With GGA-PBEsol, we obtain for La3Mg4Tb in P4/mmm a calculated band gap of 0.00 eV.